Calculated properties

DFT-HSE06 run on Ga-site vacancy close to the Al2O3/In0.5Ga0.5As(001) interface (As-terminated substrate), 5.4 Å into the In0.5Ga0.5As from interface 2, the lower As-terminated (001) face of In0.5Ga0.5As against Al2O3, at a site bonded to 4 As, Fermi level at the VBM of In0.5Ga0.5As, against α-Ga (remark: one site in one model; a hybrid's energy for a metal is a doubtful reference; not checked against measurements) finished: formation energy (charge -2) = 4.17 eV, formation energy (charge -3) = 4.81 eV
LAK with a full core hole on r2SCAN geometries run on amorphous InGaO_x (In/Ga = 1/1), O atom (neighbours Ga at 1.83 Å (which has 4 O), Ga at 2.01 Å (6 O), In at 2.11 Å (5 O)), defect-free, quenched sample 5, 1 eV broadening, energy scale calibrated to ZnO's measured peak (remark: such values missed their lab check; a learned potential made the glass) finished: onset of the O K-edge absorption (where the cross-section reaches 0.25 Mb) = 531.78 eV, centroid of the O K-edge absorption (over 528 to 548 eV) = 538.63 eV, peak energy of the O K-edge absorption (1st of 5 peaks) = 533.3 eV, peak energy of the O K-edge absorption (2nd of 5 peaks) = 535.4 eV, peak energy of the O K-edge absorption (3rd of 5 peaks) = 537.6 eV, peak energy of the O K-edge absorption (4th of 5 peaks) = 539.9 eV